DFT-PBEsol run on In2GaPSb2 in I-4m2 finished: incompressibility = 52 GPa